We ran r2SCAN on fcc Cu symmetric tilt Σ5 (210)/[001] GB with B solute (0.86 nm² per solute atom) (remark: only its sign was checked against measurements) and found that its solute-induced change in the work of separation per solute atom in the Rice-Wang model, lowest-energy site on either fracture surface (negative = embrittling) is 0.51 eV and its solute-induced change in work of separation, with the solute at its most stable site on either fracture surface is 0.10 J/m².
When O solute atom in the Σ9 (221)/[11̄0] symmetric tilt GB of face-centred cubic Rh (0.87 nm² per solute atom) is calculated with PBEsol (remark: only its sign in r2SCAN was checked against measurements), the solute-induced change in the work of separation per solute atom in the Rice-Wang model, lowest-energy site on either fracture surface (negative = embrittling) is -2.46 eV.
We ran r2SCAN on Ge at the coincidence boundary between Cu (111) and Ru (0001) (one solute per 0.72 nm² of interface, lattice-matched at 13:12 surface cells with a 16.1° twist, mismatch strain of -2.7% and -2.7% taken up by Ru) (remark: this method missed its lab check; an idealized interface, with no sites tried inside the Ru; the conductor would break within itself first) and found that its Rice-Wang ΔW_sep per solute, solute retained on the cleaved Cu surface (< 0 embrittling) is -0.41 eV and its W_sep(segregated) − W_sep(clean), solute on the Cu free surface is -0.09 J/m².
We ran r2SCAN on tantalum substituted for titanium at the (011) twin boundary in C54-structured TiSi₂ (1.13 nm² of boundary area per solute atom, cell axes in order of increasing length a, b, c) (remark: not checked against measurements) and found that its solute-induced change in the work of separation per solute atom in the Rice-Wang model, lowest-energy site on either fracture surface (negative = embrittling) is -0.05 eV, its solute-induced change in work of separation, with the solute at its most stable site on either fracture surface is -0.01 J/m² and its free-surface segregation energy ΔE_seg^FS in TiSi₂, relative to the solute on a substitutional bulk site, for the most stable site on either fracture surface (negative = segregation favored) is 0.02 eV.
When tin at the (101̄1)[12̄10] symmetric tilt grain boundary in hcp ruthenium (0.66 nm² per solute atom) is calculated with r2SCAN (remark: only its sign was checked against measurements), the solute-induced change in the work of separation per solute atom in the Rice-Wang model, lowest-energy site on either fracture surface (negative = embrittling) is -2.46 eV and the solute-induced change in work of separation, with the solute at its most stable site on either fracture surface is -0.60 J/m².
We ran RPBE on O at the Ir/α-Al₂O₃ coincidence phase boundary, (111) plane of Ir against the Al-terminated (0001) plane of α-Al₂O₃ (one impurity atom per 0.77 nm², near-coincidence match of 3:1 surface cells, in-plane rotation 30°, misfit accommodated by straining Al₂O₃ -1.1% and -1.1%) (remark: the same calculation in r2SCAN missed its lab check; an idealized interface, with no sites tried inside the Al2O3; the cell's two interfaces act on each other across the thin layer) and found that its Rice-Wang ΔW_sep per solute, solute retained on the cleaved Ir surface (< 0 embrittling) is -2.02 eV.
We ran RPBE on H solute at the bcc Mo Σ5 (001) twist grain boundary (0.99 nm² per solute atom) (remark: only its sign in r2SCAN was checked against measurements) and found that its Rice-Wang change in cleavage work per impurity atom (negative when embrittling), impurity left in place on cleavage is -0.48 eV.
We ran RPBE on substitutional S on the Al site at the Σ3 (111)[11̄0] symmetric tilt grain boundary of CsCl-type NiAl (0.57 nm² per solute atom) (remark: not checked against measurements) and found that its solute-induced change in the work of separation per solute atom in the Rice-Wang model, lowest-energy site on either fracture surface (negative = embrittling) is -2.29 eV.
We ran PBEsol on P solute atom in the Σ9 (221)/[11̄0] symmetric tilt GB of face-centred cubic Ir (0.89 nm² per solute atom) (remark: only its sign in r2SCAN was checked against measurements) and found that its Rice-Wang change in cleavage work per impurity atom (negative when embrittling), impurity left in place on cleavage is -1.46 eV.
When IrAl (CsCl prototype), Σ3 (112)[11̄0] symmetric tilt GB, F interstitial (0.88 nm² per solute atom) is calculated with PBEsol (remark: not checked against measurements), the solute-induced change in the work of separation per solute atom in the Rice-Wang model, lowest-energy site on either fracture surface (negative = embrittling) is -3.69 eV.
We ran r2SCAN on F at the coherent interface of W(001) with TiN(001) (one impurity atom per 0.80 nm², near-coincidence match of 1:1 surface cells, in-plane rotation 0°, misfit accommodated by straining TiN 5.9% and 5.9%) (remark: this method missed its lab check; an idealized interface, with no sites tried inside the TiN; a lower, rearranged form isn't counted; the host has moments that may be an artifact) and found that its Rice-Wang ΔW_sep per solute, solute retained on the cleaved W surface (< 0 embrittling) is -4.73 eV and its W_sep(segregated) − W_sep(clean), solute on the W free surface is -0.94 J/m².
When Mg at the coincidence interface of Cu(111) with bcc Ta(110) (one solute per 0.78 nm² of interface, lattice-matched at 14:10 surface cells with a 10.2° twist, mismatch strain of 3.1% and -2.7% taken up by Ta) is calculated with PBEsol (remark: the same calculation in r2SCAN missed its lab check; an idealized interface, with no sites tried inside the Ta; the conductor would break within itself first), the Rice-Wang ΔW_sep per solute, solute retained on the cleaved Ta surface (< 0 embrittling) is -0.15 eV.
We ran RPBE on H at the coincidence interface of Cu(111) with C-terminated 3C-SiC(-1-1-1) (one solute atom per 0.72 nm², matched at 13:9 surface cells, rotated by 13.9°, SiC strained by -1.4% and -1.4%) (remark: the same calculation in r2SCAN missed its lab check; an idealized interface, with no sites tried inside the SiC) and found that its Rice-Wang ΔW_sep per solute, solute retained on the cleaved Cu surface (< 0 embrittling) is -0.05 eV.
We ran PBEsol on θ-CuAl₂ with Mn substituted on Cu sites at the (101)[010] symmetric tilt grain boundary (0.92 nm² per solute atom) (remark: not checked against measurements; a lower structure of the clean boundary exists) and found that its solute-induced change in the work of separation per solute atom in the Rice-Wang model, lowest-energy site on either fracture surface (negative = embrittling) is 0.57 eV.
We ran PBEsol on Zr at the Mo/α-Al₂O₃ coincidence phase boundary, (110) plane of Mo against the Al-terminated (0001) plane of α-Al₂O₃ (one impurity atom per 0.77 nm², near-coincidence match of 11:4 surface cells, in-plane rotation 7.1°, misfit accommodated by straining Al₂O₃ 2.4% and -3.9%) (remark: the same calculation in r2SCAN missed its lab check; an idealized interface, with no sites tried inside the Al2O3; the cell's two interfaces act on each other across the thin layer) and found that its Rice-Wang ΔW_sep per solute, solute retained on the cleaved Mo surface (< 0 embrittling) is 0.72 eV.
When interstitial O at the coincidence interface of NiAl(110) with bcc Ta(110) (one solute per 0.70 nm² of interface, lattice-matched at 2:3 surface cells with a 0° twist, mismatch strain of 0.1% and 0.1% taken up by Ta) is calculated with PBEsol (remark: the same calculation in r2SCAN missed its lab check; an idealized interface, with no sites tried inside the Ta; the conductor would break within itself first), the Rice-Wang ΔW_sep per solute, solute retained on the cleaved Ta surface (< 0 embrittling) is -0.77 eV.
We ran RPBE on interstitial O at the (103)[010] symmetric tilt grain boundary in C11b WSi₂ (1.00 nm² per solute atom) (remark: not checked against measurements) and found that its Rice-Wang change in cleavage work per impurity atom (negative when embrittling), impurity left in place on cleavage is -3.33 eV.
When Cu at a Si site of the [001] Σ5 (310) symmetric tilt grain boundary in C1 (CaF2-type) NiSi₂ (0.92 nm² per solute atom) is calculated with PBEsol (remark: not checked against measurements; the fracture surfaces are metastable; the cut leaves faces that lie above the crystal's plain ones), the solute-induced change in the work of separation per solute atom in the Rice-Wang model, lowest-energy site on either fracture surface (negative = embrittling) is -0.41 eV.
We ran r2SCAN on F_i at the NiAl(110)/Ru(0001) CSL interface (one solute per 0.93 nm² of interface, lattice-matched at 8:15 surface cells with a 30° twist, mismatch strain of -0.2% and -2.2% taken up by Ru) (remark: this method missed its lab check; an idealized interface, with no sites tried inside the Ru; the conductor would break within itself first) and found that its effect of solute on work of separation, per solute atom, Rice-Wang (positive = cohesion-enhancing, negative = embrittling), NiAl-side fracture surface carrying the solute is -2.98 eV and its change in work of separation per unit area, solute on the NiAl fracture surface is -0.51 J/m².
We ran RPBE on Co at the Σ9 (114)[1-10] symmetric tilt grain boundary in bcc W (one solute atom per 0.85 nm²) (remark: only its sign in r2SCAN was checked against measurements) and found that its solute-induced change in the work of separation per solute atom in the Rice-Wang model, lowest-energy site on either fracture surface (negative = embrittling) is -0.24 eV.
We ran r2SCAN on C segregated to the coincidence interface between Ru(0001) and N-terminated TaN(0001) in the WC structure (one impurity atom per 1.01 nm², near-coincidence match of 16:13 surface cells, in-plane rotation 13.9°, misfit accommodated by straining TaN 2.2% and 2.2%) (remark: this method missed its lab check; an idealized interface, with no sites tried inside the TaN; the fracture surfaces are metastable) and found that its Rice-Wang ΔW_sep per solute, solute retained on the cleaved Ru surface (< 0 embrittling) is -1.09 eV and its W_sep(segregated) − W_sep(clean), solute on the Ru free surface is -0.17 J/m².
When interstitial O at the coincidence interface of B20 CoSi(001) with O-terminated α-quartz SiO2(0001) (one impurity atom per 1.54 nm², near-coincidence match of 8:7 surface cells, in-plane rotation 0°, misfit accommodated by straining SiO₂ 2.9% and 1.8%) is calculated with PBEsol (remark: the same calculation in r2SCAN missed its lab check; an idealized interface, with no sites tried inside the SiO2; the partner has distorted; the host has moments that may be an artifact; the interface was relaxed in a higher electronic state; the conductor would break within itself first; the fracture surfaces are metastable; the bare oxygen-rich face may have a lower form), the effect of solute on work of separation, per solute atom, Rice-Wang (positive = cohesion-enhancing, negative = embrittling), CoSi-side fracture surface carrying the solute is -0.52 eV.
When Re at the Cu(111)/β-Si₃N₄(0001) coincidence interface (one impurity atom per 0.50 nm², near-coincidence match of 9:1 surface cells, in-plane rotation 0°, misfit accommodated by straining Si₃N₄ -0.3% and -0.3%) is calculated with RPBE (remark: the same calculation in r2SCAN missed its lab check; an idealized interface, with no sites tried inside the Si3N4; the conductor would break within itself first; the fracture surfaces are metastable; includes a transfer of charge that parted faces wouldn't have), the effect of solute on work of separation, per solute atom, Rice-Wang (positive = cohesion-enhancing, negative = embrittling), Si₃N₄-side fracture surface carrying the solute is 1.06 eV.
We ran RPBE on O at the coincidence interface of Ir(111) with bcc Ta(110) (one solute per 0.77 nm² of interface, lattice-matched at 6:5 surface cells with a 19.5° twist, mismatch strain of 0.8% and -1.3% taken up by Ta) (remark: the same calculation in r2SCAN missed its lab check; an idealized interface, with no sites tried inside the Ta; the conductor would break within itself first) and found that its Rice-Wang ΔW_sep per solute, solute retained on the cleaved Ir surface (< 0 embrittling) is 1.39 eV.
When Cu at the coincidence interface of Al(111) with Ti-terminated TiN(111) (one solute atom per 0.90 nm², matched at 13:12 surface cells, rotated by 16.1°, TiN strained by -1.7% and -1.7%) is calculated with r2SCAN (remark: this method missed its lab check; an idealized interface, with no sites tried inside the TiN; the fracture surfaces are metastable; a lower, rearranged form isn't counted; the conductor would break within itself first), the Rice-Wang ΔW_sep per solute, solute retained on the cleaved Al surface (< 0 embrittling) is 0.13 eV and the W_sep(segregated) − W_sep(clean), solute on the Al free surface is 0.02 J/m².
When interfacial Cl in the Cu(111)/Ta-TaN(0001) coincidence interface (Ta-terminated TaN, WC structure type) (one impurity atom per 0.66 nm², near-coincidence match of 4:3 surface cells, in-plane rotation 30°, misfit accommodated by straining TaN -0.6% and -0.6%) is calculated with r2SCAN (remark: this method missed its lab check; an idealized interface, with no sites tried inside the TaN; the host has moments that may be an artifact; the conductor would break within itself first), the Rice-Wang ΔW_sep per solute, solute retained on the cleaved Cu surface (< 0 embrittling) is -3.29 eV and the W_sep(segregated) − W_sep(clean), solute on the Cu free surface is -0.79 J/m².
We ran RPBE on Ti replacing Ni at the (101) twin boundary in NiSi with the MnP structure (1.01 nm² per solute atom) (remark: not checked against measurements; the fracture surfaces are metastable) and found that its Rice-Wang change in cleavage work per impurity atom (negative when embrittling), impurity left in place on cleavage is -0.68 eV.
When interstitial F at the metastable form of the coincidence interface of Al-terminated θ-CuAl2(001) with Ta-terminated WC-type TaN(0001) (one impurity atom per 1.08 nm², near-coincidence match of 3:15 surface cells, in-plane rotation 15°, misfit accommodated by straining TaN 0.1% and -3.7%) is calculated with RPBE (remark: the same calculation in r2SCAN missed its lab check; an idealized interface, with no sites tried inside the TaN; the clean interface may be only metastable; the conductor would break within itself first; the fracture surfaces are metastable), the effect of solute on work of separation, per solute atom, Rice-Wang (positive = cohesion-enhancing, negative = embrittling), CuAl₂-side fracture surface carrying the solute is -0.99 eV.
When Ta at the coincidence interface of Mo(110) with Ta-terminated WC-type TaN(0001) (one solute atom per 1.05 nm², matched at 15:14 surface cells, rotated by 0.4°, TaN strained by 1.4% and -0.7%) is calculated with PBEsol (remark: the same calculation in r2SCAN missed its lab check; an idealized interface, with no sites tried inside the TaN), the effect of solute on work of separation, per solute atom, Rice-Wang (positive = cohesion-enhancing, negative = embrittling), TaN-side fracture surface carrying the solute is 2.10 eV.
We ran r2SCAN on Cl substituting for Si at the (112)[1-10] symmetric tilt grain boundary in C11b MoSi2 (one solute atom per 0.82 nm²) (remark: not checked against measurements) and found that its solute-induced change in the work of separation per solute atom in the Rice-Wang model, lowest-energy site on either fracture surface (negative = embrittling) is -3.90 eV, its solute-induced change in work of separation, with the solute at its most stable site on either fracture surface is -0.76 J/m² and its free-surface segregation energy ΔE_seg^FS in MoSi₂, relative to the solute on a substitutional bulk site, for the most stable site on either fracture surface (negative = segregation favored) is -5.20 eV.
When Th at the coincidence interface of Ir(111) with N-terminated WC-type TaN(0001) (one solute atom per 1.02 nm², matched at 16:13 surface cells, rotated by 13.9°, TaN strained by 2.7% and 2.7%) is calculated with PBEsol (remark: the same calculation in r2SCAN missed its lab check; an idealized interface, with no sites tried inside the TaN; the fracture surfaces are metastable), the effect of solute on work of separation, per solute atom, Rice-Wang (positive = cohesion-enhancing, negative = embrittling), TaN-side fracture surface carrying the solute is -0.42 eV.